Computed values

HSE06 predicts that the (001) surface of RbNaMgO2 [C2/c] (9.3 Å film) has a surface energy σ of 0.7 J m-2.